r2SCAN meta-GGA predicts that trigonal Ag₃AlGa₂S₆ in P31m has a shear modulus (Hill average) of 26.23 GPa, a Young's modulus (Hill average) of 70.92 GPa, an energy of mixing from AgAlS2 and AgGaS2 in the P3m1 structure of 1.700 meV/atom, a Poisson's ratio (Hill average) of 0.352, a longitudinal speed of sound in a polycrystal of 4.765 km/s and a transverse speed of sound in a polycrystal of 2.277 km/s.
HSE06 hybrid DFT gives tetragonal CaMgF₄ in I4₁md a shear modulus (Hill average) of 28.42 GPa, a Young's modulus (Hill average) of 76.00 GPa, an energy of mixing from MgF2 and CaF2 in the P42/mnm structure of 36.50 meV/atom, a Poisson's ratio (Hill average) of 0.337, a longitudinal speed of sound in a polycrystal of 6.323 km/s and a transverse speed of sound in a polycrystal of 3.136 km/s.
MACE-MPA-0 (machine-learned potential) gives cubic MgLaYAl in F4̄3m a shear modulus (Hill average) of 30.44 GPa, a Young's modulus (Hill average) of 75.80 GPa, an elastic constant C11 of 71.36 GPa, an elastic constant C12 of 38.64 GPa, an elastic constant C44 of 46.08 GPa and a Poisson's ratio (Hill average) of 0.245.
MACE-MPA-0 (machine-learned potential) gives hexagonal Ti₃Ir₂Zn₃ in P6̄2m a shear modulus (Hill average) of 43.54 GPa, a Young's modulus (Hill average) of 115.8 GPa, an elastic constant C11 of 160.8 GPa, an elastic constant C12 of 93.08 GPa, an elastic constant C13 of 83.14 GPa and an elastic constant C33 of 182.7 GPa.
EAM (force field) predicts that orthorhombic FeCo₂Al₈ in Immm (remark: not the ground state; doubtful: it relaxed to a cell whose proportions differ from the given one's by over 8%) has a shear modulus (Hill average) of 29.34 GPa, a Young's modulus (Hill average) of 79.28 GPa, a Poisson's ratio (Hill average) of 0.351, a longitudinal speed of sound in a polycrystal of 5.848 km/s, a transverse speed of sound in a polycrystal of 2.803 km/s and an elastic Debye temperature of 374.4 K.
PET-MAD-S 1.6 (machine-learned potential) predicts that Au2AgCuIn in R3m has a shear modulus (Hill average) of 15.70 GPa, a Young's modulus (Hill average) of 44.74 GPa, an elastic constant C11 of 103.2 GPa, an elastic constant C12 of 90.03 GPa, an elastic constant C13 of 92.97 GPa and an elastic constant C33 of 167.9 GPa.
SevenNet-0 (machine-learned potential) predicts that Nb5MoPt2 in P-4m2 has a shear modulus (Hill average) of 44.96 GPa, a Young's modulus (Hill average) of 125.9 GPa, a highest zone-centre vibration of the computed cell of 217.0 cm⁻¹, an energy of mixing from Mo3Pt and Nb3Pt in the Pm-3n structure of -32.80 meV/atom, a Poisson's ratio (Hill average) of 0.400 and a longitudinal speed of sound in a polycrystal of 4.865 km/s.
revPBE0 gives tetragonal Cs₂MgBr₄ in I4/mmm a shear modulus (Hill average) of 6.44 GPa, a Young's modulus (Hill average) of 16.38 GPa, an elastic constant C11 of 23.62 GPa, an elastic constant C12 of 6.39 GPa, an elastic constant C13 of 6.82 GPa and an elastic constant C33 of 20.90 GPa.
PET-OMat-S (machine-learned potential) predicts that Cs5AgBr4 in I4/mmm has a shear modulus (Hill average) of 4.39 GPa, a Young's modulus (Hill average) of 11.29 GPa, an elastic constant C11 of 14.56 GPa, an elastic constant C12 of 8.84 GPa, an elastic constant C13 of 2.93 GPa and an elastic constant C33 of 20.25 GPa.
GGA-PBEsol predicts that triclinic ordered MgAs₀.₅P₃.₅ in P1 has a shear modulus (Hill average) of 35.39 GPa, a Young's modulus (Hill average) of 88.71 GPa, a highest zone-centre vibration of the computed cell of 470.2 cm⁻¹, a median energy of the optical transitions of 3.940 eV, an energy of mixing from MgP4 and MgAs4 in the P21/c structure of 11.45 meV/atom and a Poisson's ratio (Hill average) of 0.253.
SevenNet-0 (machine-learned potential) predicts that ScZrSe3 in P-6c2 has a shear modulus (Hill average) of 22.52 GPa, a Young's modulus (Hill average) of 53.83 GPa, an elastic constant C11 of 54.00 GPa, an elastic constant C12 of 17.17 GPa, an elastic constant C13 of 10.22 GPa and an elastic constant C33 of 84.49 GPa.
PET-OMat-S (machine-learned potential) gives monoclinic NiAgRuCu₂Al₅ in Cm a shear modulus (Hill average) of 49.37 GPa, a Young's modulus (Hill average) of 130.2 GPa, a highest zone-centre vibration of the computed cell of 395.2 cm⁻¹, a Poisson's ratio (Hill average) of 0.318, a longitudinal speed of sound in a polycrystal of 5.561 km/s and a transverse speed of sound in a polycrystal of 2.871 km/s.